First-principles data

crystal	space group	system	method	result
Pt4SeS3Te4	-	sheet	GLLB-SC	CBM effective mass 1.12 m_e
scandium aluminum oxide (ScAlO3)	R3c, rhombohedral	-	LAK	calculated largest gap near EF 5.488 eV; calculated energy of the lowest unoccupied state relative to the highest occupied state 5.488 eV